First-principles data

## YRu4Sn6 [I-42m, #121], silicon substituting for tin (site 1 of 2), 1 in 18
DFT (PBEsol) results
near-Fermi-level density of states (DOS, window half-width ≈ 0.4 eV): 0.555 states/eV per atom

## TaW3, (010) thin film, about 9 Å thick ({110} on the underlying cubic axes), with Nb for the outermost Ta
HSE06 hybrid DFT results
vacuum work function: 4.7 eV